{"formula": "amorphous In-Ga oxide (In:Ga = 1:2)", "case": "O atom (bonded to 3 Ga at 1.83 to 1.99 Å), defect-free, quenched sample 8", "xc": "HSE06 on r2SCAN geometries", "remark": "such values missed their lab check; a learned potential made the glass", "¹⁷O QCC (C_Q) [MHz]": 4.88}